{"compound": "InGaZnO4", "space_group": "P2/m, monoclinic", "system": "S atom occupying an O lattice site (SO), row-ordered Ga/Zn, charge state 0, Cs symmetry", "method": "r²SCAN", "remark": "the structure may be metastable in r2SCAN", "sulfur–gallium bond distance in the defect center [Å]": 2.223, "total spin magnetic moment [μ_B]": 0}